Q: What does DFT (r2SCAN) give for Sc5Co2In4 (space group Pbam)?
A: The formation energy per atom is -0.49 eV atom⁻¹.